* Cs2SbCl7 (Fm-3m): r2SCAN+rVV10 enthalpy of formation -1.5 eV/atom
* Nd2US5 (Pnma): DFT (r2SCAN) enthalpy of formation -2.2 eV/atom
* NiPd3 (Pmm2): DFT (r2SCAN) enthalpy of formation 0.1 eV/atom
* Y5AuZn2 (I4/mcm): DFT (r2SCAN) enthalpy of formation -0.4 eV/atom
* Pb4Hf2Nb2O13 (P1): DFT (r2SCAN) enthalpy of formation -2.6 eV/atom
* Ni2Pt6Al (P42/mnm): DFT (r2SCAN) enthalpy of formation -0.4 eV/atom
* Zr2IrSi (P21/m): DFT (r2SCAN) enthalpy of formation -0.9 eV/atom
* VAl (P21/m): DFT (r2SCAN) enthalpy of formation -0.4 eV/atom
* MoRh6Ga (P4/mmm): DFT (r2SCAN) enthalpy of formation -0.3 eV/atom
* Nd2H2I3Br (P3m1): r2SCAN+rVV10 enthalpy of formation -1.5 eV/atom
* Tl2InPuCl8 (P2/m): r2SCAN+rVV10 enthalpy of formation -1.7 eV/atom
* Sc3RhGa3Sn2 (P-62m): DFT (r2SCAN) enthalpy of formation -0.7 eV/atom
* Zn5Ga3Al3 (C2): DFT (r2SCAN) enthalpy of formation 0.1 eV/atom
* Sc4Mg5Co2 (P2/m): DFT (r2SCAN) enthalpy of formation -0.1 eV/atom
* Ba2TiVO6 (I4/mmm): r2SCAN+U enthalpy of formation -3.1 eV/atom
* Hf3TaC2As2 (P3m1): DFT (r2SCAN) enthalpy of formation -1.0 eV/atom
* CaYIO6 (P-31c): DFT (r2SCAN) enthalpy of formation -2.1 eV/atom
* Ba5Ga2Si2 (Ima2): DFT (r2SCAN) enthalpy of formation -0.4 eV/atom
* Ce6S5Cl (C2/m): DFT (r2SCAN) enthalpy of formation -2.3 eV/atom
* MgZr2Cu2 (P42/mnm): DFT (r2SCAN) enthalpy of formation -0.2 eV/atom
* Ba2PbAmO6 (P-1): DFT (r2SCAN) enthalpy of formation -2.5 eV/atom
* RuOsTe4 (P2/m): DFT (r2SCAN) enthalpy of formation -0.3 eV/atom
* C14H10O2N2Cl2 (P-1): r2SCAN+rVV10 enthalpy of formation -0.1 eV/atom
* RhSbBr6 (C2): r2SCAN+rVV10 enthalpy of formation -0.6 eV/atom
* K3BeZr6Cl15 (C2/c): r2SCAN+rVV10 enthalpy of formation -2.1 eV/atom
* Na2PbNiF6 (C2/m): r2SCAN+U enthalpy of formation -2.6 eV/atom
* RaEu2F8 (C2/m): DFT (r2SCAN) enthalpy of formation -4.1 eV/atom
* Ni5InAl4 (P4/mmm): DFT (r2SCAN) enthalpy of formation -0.6 eV/atom
* Li6CdTl5 (Immm): DFT (r2SCAN) enthalpy of formation -0.3 eV/atom
* Sc3Fe2Ge7 (Cmmm): DFT (r2SCAN) enthalpy of formation -0.3 eV/atom
* MgInNpCl6 (P-31c): r2SCAN+rVV10 enthalpy of formation -2.0 eV/atom
* SmTiGe (P4/nmm): DFT (r2SCAN) enthalpy of formation -0.8 eV/atom